First-principles data

Task: estimate the r2SCAN result for a neutral Sn antisite on the Ga site (Sn(Ga)) (site 3 of 4) in SnGa6AgCa2 in P-4m2 (30-atom cell, μ_i = μ_i(pure element)).
Answer: formation energy 0.77 eV

Q: What does optB88-vdW give for TiNb2Si5Ge in C2?
A: The calculated electronic band gap is 0.00 eV.

Q: What does SevenNet-0 (machine-learned potential) give for Ce on the Ti site (Ce(Ti)) in rock-salt titanium(III) nitride in Fm-3m (1 in every 16 substituted)?
A: The ΔE_sub is 2.05 eV.

Task: estimate the r2SCAN+SOC result for Cd substituting for Ge in Hf4Co7Ge6 in Im-3m (1 in 12).
Answer: ΔE_sub 1.85 eV

Task: estimate the r2SCAN result for Pb2Cd2RbCs3 in Pm.
Answer: lattice constant a 7.306 Å, lattice parameter b 7.006 Å and c-axis length 7.644 Å

Task: estimate the HSE06 result for Sn3In5Pt4Rh2 in Pm.
Answer: calculated electronic band gap 0.00 eV

Q: What does PBEsol give for Zn3TeSe2 in I2_12_12_1?
A: The energy at which optical absorption first reaches 10 per micrometre is 2.379 eV, the R at 589 nm is 36.36 %, the RI at 589 nm is 4.016, the k at 589 nm is 0.282, the RI at 193 nm is 1.419 and the k at 193 nm is 2.366.

Task: estimate the BEEF-vdW result for Cu2AgAu3(110) in P4/mmm (slab thickness = 8.0 Å).
Answer: electron work function 5.00 eV

Task: estimate the r2SCAN result for a neutral Al antisite on the Ti site (Al(Ti)) in Al3Co4Ti in I4/mmm (32-atom cell, μ_i = μ_i(pure element)).
Answer: formation energy 0.21 eV

Q: What does HSE06 give for Mo on the Hf site (Mo(Hf)) (3-fold site) in ordered Hf2Se0.5S0.5 in P-6m2 (1 in every 16 substituted)?
A: The density of states N(E) averaged over approximately E_F ± 0.4 eV is 0.393 states/eV per atom.

Task: estimate the SevenNet-l3i5+D3(BJ) (machine-learned potential) result for a sheet of Sb3AsS6 in P2_1/m (1 ML).
Answer: cleaving energy 0.54 J m⁻²

Task: estimate the r2SCAN result for Zn substituting for Si in beta-Si3N4 in P63/m (1 in 12) (remark: doubtful: the moment doesn't fit the electron count, so bands are partly filled on this k-mesh).
Answer: total magnetic moment per cell 1.672 μB and highest spin magnetic moment among all atomic sites 0.466 μB

Q: What does r2SCAN+D3(BJ) give for Ru5Mo3 in P-6m2?
A: The calculated electronic band gap is 0.00 eV.

Task: estimate the r2SCAN+rVV10 result for Hg substituting for Tl in Tl2AlF5 in Cmcm (1 in 8).
Answer: total magnetic moment per cell 1 μB and highest spin magnetic moment among all atomic sites 0.403 μB

Task: estimate the r2SCAN result for Ga3RhLa(100) in I4mm (slab thickness = 6.4 Å).
Answer: surface energy σ 1.21 J m⁻²

Task: estimate the r2SCAN result for Y on the Sc site (Y(Sc)) (next to 1 Fe, 6 Sc and 7 Zn) in Zn5FeSc6 in C2/m (1 in every 12 substituted).
Answer: lattice constant a 8.165 Å, lattice parameter b 13.94 Å, c-axis length 4.663 Å, average of the 14 shortest interatomic distances from the doping site 3.121 Å and lattice volume change on a per-atom basis 1.880 %